Calculated properties

ScGaN<sub>2</sub> [P4/mmm] by GGA-PBE -> shear modulus (VRH average) 130.0 GPa, aggregate Young's modulus Y (VRH) 317.4 GPa, elastic tensor component C<sub>11</sub> 396.6 GPa, elastic tensor component C<sub>12</sub> 53.01 GPa, elastic tensor component C<sub>13</sub> 125.2 GPa, elastic tensor component C<sub>33</sub> 304.0 GPa
ErNbC2 [R-3m] by MACE-MPA-0 (machine-learned potential) -> shear modulus (VRH average) 135.6 GPa, aggregate Young's modulus Y (VRH) 339.5 GPa, elastic tensor component C<sub>11</sub> 409.6 GPa, elastic tensor component C<sub>12</sub> 124.4 GPa, elastic tensor component C<sub>13</sub> 149.2 GPa, elastic tensor component C<sub>33</sub> 385.7 GPa
ZrTaSi<sub>4</sub> [F222] by PET-OMat-S (machine-learned potential) -> shear modulus (VRH average) 109.3 GPa, aggregate Young's modulus Y (VRH) 263.8 GPa
HfSnSi<sub>2</sub>O<sub>8</sub> [I-4m2] by MACE-MPA-0 (machine-learned potential) -> shear modulus (VRH average) 90.90 GPa, aggregate Young's modulus Y (VRH) 237.6 GPa, elastic tensor component C<sub>11</sub> 361.4 GPa, elastic tensor component C<sub>12</sub> 69.27 GPa, elastic tensor component C<sub>13</sub> 143.4 GPa, elastic tensor component C<sub>33</sub> 444.5 GPa